Formula	System	Theory	Remark	Isotropic ¹⁷O hyperfine coupling a [MHz]	Axial ¹⁷O hyperfine coupling b (A∥ = a + 2b) [MHz]	Quadrupole coupling eQVzz/h of ¹⁷O [MHz]	Field-gradient asymmetry η	Net spin on the atom (in its Voronoi cell) [electrons]	Net s spin on the atom (in its PAW sphere) [electrons]
alpha-quartz SiO2	Va(O)-Va(O) associate, charge +1, spin 1/2, about C1 symmetry, nucleus: O with 2 Si at 1.61 to 1.62 Å, 3.41 Å from the atom with the most spin	hybrid DFT (HSE06)	this charge is never the stable one	-11.9	-1.50	-5.41	0.22	0.008	0.001